Task: estimate the PET-OMat-S (machine-learned potential) result for rhombohedral Co3NbSi4 (space group R3, rhombohedral).
Answer: volume 12.6 Å^3/atom

Task: estimate the r²SCAN result for tetragonal ordered Mg0.2Cd0.8Se (space group I-4, tetragonal).
Answer: volume 28.3 Å^3/atom